Calculated properties

monoclinic HZO (Pc, no. 7), interstitial H atom neighboring Ga on the Hf site, polar orthorhombic phase, Hf and Zr in alternate (001) planes, charge 0, atom: Ga with 6 O at 1.95 to 2.07 Å, part of the defect / r2SCAN ΔSCF (remark: such values missed their lab check, which had only other elements) / core-level Ga 2p binding-energy shift (relative to Ga on Hf's site at charge -1): 0.17 eV / initial-state part of the Ga 2p shift (relative to Ga on Hf's site at charge -1): 0.15 eV / final-state (screening) part of the Ga 2p shift (relative to Ga on Hf's site at charge -1): 0.02 eV
reaction AsH₂(CF₃)(g) + e⁻ → AsH(CF₃)(g) + H⁻(g) / r2SCAN-D4//ωB97X-D3(BJ) (remark: not checked against measurements) / thermochemical threshold energy at 0 K: 2.39 eV
the gas-phase reaction Cr(C6H6)2 → Cr(C6H6) + C6H6 / ωB97M(2)//PBE0-D3(BJ) (remark: not checked against measurements; far from the other functionals) / bond dissociation enthalpy at 298 K: 409.3 kJ/mol
gaseous WCl5⁻, triplet, anion of: tungsten pentachloride / ωB97X-D3(BJ) / shortest W-Cl distance (center to ligand): 2.281 Å / longest W-Cl distance (center to ligand): 2.391 Å / smallest Cl-W-Cl angle: 90 degrees / largest Cl-W-Cl angle: 180 degrees
argutite (germanium dioxide), Cu on the Ge site, charge -1, spin 1, about D2h symmetry, nucleus: O with 2 Ge at 1.84 Å and 1 Cu at 1.96 Å, 1.96 Å from the atom with the most spin, mean of 2 alike / HSE06 hybrid DFT / isotropic ¹⁷O hyperfine coupling a: -42.7 MHz / axial ¹⁷O hyperfine coupling b (A∥ = a + 2b): -10.0 MHz / quadrupole coupling eQVzz/h of ¹⁷O: 8.40 MHz / field-gradient asymmetry η: 0.10 / net spin on the atom (in its Voronoi cell): 0.109 electrons / net s spin on the atom (in its PAW sphere): 0.011 electrons
perovskite cell of 8 BaTiO₃ units with co-substitution of 1 Ti by Y and 1 O by F, stress-free P1 cell, most stable ordering found, pseudocubic frame with a ≤ b ≤ c / GGA-PBEsol (remark: not checked against measurements; includes local shifts around the defects) / mean polar displacement of Ti along a: 0.119 Å / mean polar displacement of Ti along b: 0.048 Å / mean polar displacement of Ti along c: 0.069 Å
cubic ruthenium monosilicide (Pm-3m, no. 221) / r2SCAN meta-GGA / lattice constant a: 2.913 Å; vs experiment: a = 2.909 Å (CsCl type)
tetragonal Pd₅SeTl (P4/mmm, no. 123), r2SCAN-optimized geometry / HSE06 + Boltzmann transport with a constant relaxation time (remark: the same calculation in r2SCAN missed its lab check on Hall coefficients for a constant mean free path) / ordinary weak-field Hall coefficient at 295 K (negative if electron-like) (field along a): -3.35 ×10⁻¹⁰ m³/C / ordinary weak-field Hall coefficient at 295 K (negative if electron-like) (field along c): -2.32 ×10⁻¹⁰ m³/C / ordinary weak-field Hall coefficient at 295 K (negative if electron-like) (averaged over directions): -3.00 ×10⁻¹⁰ m³/C
Si₀.₅Ge₀.₅(100)(2×1) with two H per dimer (one on each atom), etch step (*Si)2Ge(OH)2 + H2O(g) → (*Si)Ge(OH)3 + *SiH (H2O breaking the Ge-Si back bond; once the site has reacted with 1 H2O), reacting Ge: initial d(Ge-O) = 1.79, 1.80 Å, d(Ge-Si) = 2.40, 2.41 Å, 2.41 Å bond broken, 1.22 nm² supercell / r2SCAN+rVV10 (remark: one random arrangement of the alloy) / zero-point correction to the activation barrier (from the adsorbed state): -0.05 eV / zero-point correction to the transition-state energy (relative to the separated reactants): 0.06 eV / zero-point correction to the adsorption energy before reaction: 0.11 eV / zero-point correction to the reaction energy (from the separated reactants to the product): 0.01 eV
amorphous InGaZnO4 (cooled at 270 K/ps), Zn atom (bonded to 4 O; to 3 O without the defect; 2.08 Å from the defect) at an O vacancy (charge +2; the missing O was bonded to 1 In and 3 Zn; nearest metals Zn at 1.9 Å, Zn at 2.1 Å, In at 2.6 Å, Zn at 2.9 Å and Ga at 3.3 Å) / LAK on r2SCAN geometries (remark: such values missed their lab check; a learned potential made the glass; includes a lasting rearrangement of the glass) / quadrupole coupling C_Q of ⁶⁷Zn: 29.0 MHz
N-Ga3 dangling bond near the polar GaN/SiO₂ interfaces, 0.8 Å into the GaN from interface 2, the N face, (000-1), of GaN against SiO2, total charge 0, reaction: N• + H2 → N-H + H / RPBE (remark: one path at one site in one model; no saddle lies above both ends; not checked against measurements) / reverse barrier: 0.55 eV
silicon-I, vacancy-assisted diffusion of substitutional As on Si sites, path: the lowest for long-range travel, charge 0 / HSE06 hybrid DFT (remark: a rival form or path lies close; the same calculation in r2SCAN missed its lab check) / migration volume (positive if pressure raises the barrier): -10.0 Å³ / slope of the migration barrier with tensile biaxial strain in the (001) plane (minimum over orientations): 46 meV/% / slope of the migration barrier with tensile biaxial strain in the (001) plane (maximum over orientations): 100 meV/% / slope of the migration barrier with tensile strain under uniaxial stress along [110] (minimum over orientations): -66 meV/% / slope of the migration barrier with tensile strain under uniaxial stress along [110] (maximum over orientations): 113 meV/%
amorphous MoO3 with 4.1 OH per nm² (a model of molybdenum's native oxide), MoCl5 adsorbed on a full inhibitor layer of butanethiol (bound by BuSH + OH* → C4H9S* + H2O; 4.1 per nm²), 1.46 nm² cell / HSE06-D3(BJ)//r2SCAN+rVV10 (remark: not checked against measurements; one patch of a glass that a learned potential made) / molecular adsorption energy (negative if bound): -0.90 eV
pristine amorphous HfO₂ surface, etch step *Hf + *OH + HCl(g) → *Hf-Cl + H2O(g) (HCl turning OH into H2O; once the site has reacted with 1 HCl), 1.19 nm² surface cell / transition-state theory on HSE06-D3(BJ)//r2SCAN+rVV10 (remark: not checked against measurements; a barrierless path may exist; one patch of a glass that a learned potential made; the products lie above the transition state) / log10 of the rate of crossing the barrier in s⁻¹ (from the gas at 1 Torr, per free site, 25 °C): 3.5 / log10 of the rate of crossing the barrier in s⁻¹ (from the gas at 1 Torr, per free site, 250 °C): 3.1 / log10 of the rate of crossing the barrier in s⁻¹ (from the gas at 1 Torr, per free site, 600 °C): 3.0 / log10 of the rate constant of crossing the barrier in s⁻¹ (from the adsorbed state, 25 °C): 5.3 / log10 of the rate constant of crossing the barrier in s⁻¹ (from the adsorbed state, 250 °C): 8.0 / log10 of the rate constant of crossing the barrier in s⁻¹ (from the adsorbed state, 600 °C): 9.5
gaseous IrHCl2, name: dichlorohydridoiridium / ωB97M-V//ωB97X-D3(BJ) (remark: not checked against measurements) / vertical ionization energy: 9.80 eV / adiabatic ionization energy: 9.76 eV / vertical electron affinity: 2.81 eV / adiabatic electron affinity: 3.00 eV / anion vertical detachment energy: 3.12 eV
gas-phase dissociative ionization e⁻ + RhMeCl2 → RhCl2⁺ + CH3 + 2 e⁻ / ωB97M-V//ωB97X-D3(BJ) (remark: not checked against measurements; a ground state's spin is unsure) / thermochemical threshold energy at 0 K: 12.19 eV
bare Mo(110), H2 adsorbed on a full inhibitor layer of chlorotrimethylsilane (bound by SiMe3Cl → SiC3H9* + Cl*; 2.0 per nm²), 1.54 nm² cell / optB88-vdW//r2SCAN+rVV10 (remark: r2SCAN+rVV10 missed its lab check on layers' densities and losses) / molecular adsorption energy (negative if bound): -0.10 eV
rocksalt MgO with 2 Mg replaced by Be in a supercell of 16 formula units, single SQS, zero stress, space group Cm, pseudocubic a ≤ b ≤ c / PBEsol on r2SCAN+rVV10 geometries (remark: this method missed its lab check) / optical permittivity along a: 3.18 / optical permittivity along b: 3.18 / optical permittivity along c: 3.20
β-gallium oxide (C2/m, no. 12), Si on the Ga site, Wyckoff position 4i, 4-fold coordinated by O, average bond length 1.85 Å / HSE06 hybrid DFT (remark: this method missed its lab check) / highest stable charge: 1 e / lowest stable charge: 0.00 e
rhombohedral Mg₂Ni₃Si (R-3m, no. 166) / r2SCAN meta-GGA (remark: not checked against measurements) / ballistic conductance per area (across the (0001) plane): 0.677 ×10¹⁵ S/m² / ballistic conductance per area (across the (10-10) plane): 0.343 ×10¹⁵ S/m² / ballistic conductance per area (across the (11-20) plane): 0.336 ×10¹⁵ S/m² / ballistic conductance per area (across the (10-11) plane): 0.361 ×10¹⁵ S/m² / ballistic conductance per area (mean over all planes): 0.461 ×10¹⁵ S/m²
wurtzite gallium nitride (P6₃mc, no. 186), Ir on the Ga site, defects of charge +2, no scattering by free electrons or holes, mean over crystal directions / HSE06 (partly with r2SCAN force constants) + T-matrix and Boltzmann transport (remark: the same calculation in r2SCAN missed its lab check on dopants that give free carriers; the defect's scattering is probably a little low; from a small supercell, whose images affect the defect strongly) / lattice thermal conductivity at 300 K (1e17 defects/cm³): 237 W/(m K) / lattice thermal conductivity at 300 K (1e18 defects/cm³): 227 W/(m K) / lattice thermal conductivity at 300 K (1e19 defects/cm³): 179 W/(m K) / lattice thermal conductivity at 300 K (1e20 defects/cm³): 87.1 W/(m K) / lattice thermal conductivity at 300 K (1e21 defects/cm³): 29.9 W/(m K)
cleavage of the Si–N bond of the silicon nitride cluster model Si(NH₂)₂F-NHSiH₃ by H₃PO₄ in aqueous solution, microsolvated by 3 extra waters, 1 mol/L etchant, associative route / DLPNO-CCSD(T)/CBS//B3LYP-D4 plus ωB97M-V/SMD solvation (remark: this method missed its lab check) / Gibbs energy of the reactant complex relative to the separated reactants (25 °C): 13.3 kJ/mol / Gibbs energy of the first transition state relative to the separated reactants (Si-O forms, 25 °C): 16.4 kJ/mol / Gibbs energy of the first intermediate relative to the separated reactants (adduct, 25 °C): -32.2 kJ/mol / Gibbs energy of the second transition state relative to the separated reactants (2 H transfers, 25 °C): -9.1 kJ/mol / Gibbs energy of the second intermediate relative to the separated reactants (adduct, 25 °C): -52.8 kJ/mol / Gibbs energy of the third transition state relative to the separated reactants (Si-O forms, 25 °C): -23.7 kJ/mol
O interstitial near the amorphous Al₂O₃/amorphous InGaZn₄O₇ interface, 0.3 Å into the amorphous Al2O3 from interface 2, bonded to 1 Al + 1 O at charge 0, bonded to 2 Al + 1 Ga at charge -2, Fermi level at the VBM of amorphous InGaZn4O7, against O2 molecules / r2SCAN meta-GGA (remark: one site in one model; not converged with the cell's size; not checked against measurements) / formation energy (charge -1): 1.26 eV / formation energy (charge -2): 1.89 eV
a free-standing (211) film of 3 cation layers cut from antipolar orthorhombic (Pbca) ZrO2, indexed on a 10.1 × 5.3 × 5.1 Å cell, bare / r2SCAN+rVV10 (remark: not checked against measurements) / surface energy (mean of both faces): 1.48 J/m² / energy relative to the bulk monoclinic (P21/c) phase: 723.4 meV per cation / energy of the crystal that it was cut from relative to the bulk monoclinic (P21/c) phase: 21.0 meV per cation / magnitude of the difference between its faces' vacuum levels: 0.00 eV